DFT results

* TaMoS₄ in Pmma, free-standing 2D crystal, 3 layers thick: HSE06+D3(BJ) mean density of states in a window of roughly ±0.2 eV centred on EF 0.277 states/eV per atom
* Ag2PdCoF6 in P-1: PBEsol a-axis lattice constant 4.911 angstrom, cell parameter along the b axis 5.326 angstrom, lattice constant c 5.629 angstrom, ρ_calc 6.389 g cm⁻³, mean distance to the closest neighbouring atom 2.033 angstrom, minimum distance between any two atoms 1.915 angstrom